Simulation summary

formula & space group & case & theory & remark & result \\
\hline
BeHgS₂ (010) & Pmn2₁ & 15.3 Å film & TM & - & ionization energy 5.44 eV \\
Ga₃NAs₂ & C222₁ & V_N× center, 24-atom cell, from the pure elements & r2SCAN & - & defect formation energy 2.35 eV \\
AgSnCl₃ (0001) & R-3 & 12.0 Å film & HSE06 & - & ionization energy 7.36 eV \\
Ca₂Au₆Sb & - & (10-10) thin film, about 11 Å thick (on the ordered crystal's own axes), with Pt for the outermost Au & PBEsol & - & mean distance to the nearest neighbour 2.714 Å; height between the outermost atoms 8.679 Å; distance from a replaced site to the nearest atom of the rest of the film 2.554 Å \\
ordered Hf₀.₅Ti₀.₅N (010) & Pmmn & 4.4 Å film & PBEsol & - & surface energy 1.63 J/m2 \\
Ti₂NbRh₃ & P4/mmm & V_Rh× center (14-fold site), 24-atom cell & r2SCAN & - & density of states within about 0.4 eV of the Fermi level 0.758 states/eV per atom \\
ordered Cs₀.₅Rb₀.₅F₂ & Cmmm & - & LDA & - & volume 18.0 Å³/atom \\
spinel ZnGa₂O₄ & Fd-3m & Hf_Ga center, 1 in 8 & r2SCAN+D3(BJ) & - & substitution energy -1.66 eV \\
L12 Pt3Ag & Pm-3m & Sc substituting for Ag, 1 in 8 & r2SCAN & - & substitution energy -4.54 eV \\
Ba₃Al₅ & P6₃/mmc & Ga_Al center (3-fold site), 1 in 20 & r2SCAN & - & substitution energy -0.50 eV \\
Hf₃ZrCN₂ & R3m & - & MACE-MPA-0 (machine-learned potential) & - & volume 13.7 Å³/atom \\
Fe₂P₂O₇ & - & (010) thin film, about 12 Å thick, with Sn for the outermost Fe & r2SCAN & - & largest spin moment on one atom 3.553 μB \\
Pd₅AgSn₃ & P6₃/mcm & V_Sn× center, 36-atom cell, from the pure elements & HSE06 & doubtful: it includes the strain energy of another functional's geometry & defect formation energy 2.27 eV \\
RhPd₃ & Pm-3m & Pd_Rh× center, 32-atom cell, Pd-rich & r2SCAN+SOC & - & defect formation energy -0.02 eV \\
SnTiO₃ (010) & P2₁/m & 5.6 Å film & PBEsol & - & surface energy 0.65 J/m2 \\
HfMnIrRh & F-43m & - & HISS & - & computed band gap 0.00 eV \\